[r²SCAN] an extra N atom in amorphous W64B20N16, mean over cells (remark: not checked against measurements; a site's energy may be too low, if the glass itself settled; a most stable site has a host atom moved to another place, and a lower one may have been missed; a cell of the glass isn't fully settled; a learned potential made the glass): zero-point correction to the solution energy at the most stable site from N2 gas = 0.02 eV
[r²SCAN] excess argon atom in a-TiSi, averaged over structural models (remark: not checked against measurements; a site's energy may be too low, if the glass itself settled; a most stable site has a host atom moved to another place, and a lower one may have been missed; a learned potential made the glass): zero-point correction to the solution energy at the most stable site (from Ar gas) = 0.04 eV
[r²SCAN] an extra S atom in amorphous Ru50Ta50, mean over cells (remark: not checked against measurements; a learned potential made the glass): zero-point correction to the solution energy at the most stable site (from triplet S2 gas) = 0.04 eV
[r²SCAN] an extra F atom in amorphous Ti47N33O20, mean over cells (remark: not checked against measurements; a site's energy may be too low, if the glass itself settled; a most stable site has a host atom moved to another place, and a lower one may have been missed; the glass itself settled at a site, which makes this unsure; a cell of the glass isn't fully settled; a learned potential made the glass): zero-point correction to the solution energy at the most stable site from F2 gas = 0.02 eV